First-principles data

Compound, System, Functional, Remark, Calculated band gap [eV]
SnSSe (Se-Sn-S from the bottom) on ZrSe₂ bilayer in AbC AbC stacking, "sites lettered from the bottom, anions in capitals, strained to a common lattice", HSE06 on r2SCAN+rVV10 geometries, not checked against measurements, 1.02
monolayer GaSe-type InS on a polar monolayer of α-In2Se3-type Ga2Se3, "1×1 on 1×1 cells, the polar layer strained to fit, the polar layer's dipole away from GaSe-type InS, which lies on its sixfold side", HSE06 on r2SCAN+rVV10 geometries, not checked against measurements, 1.67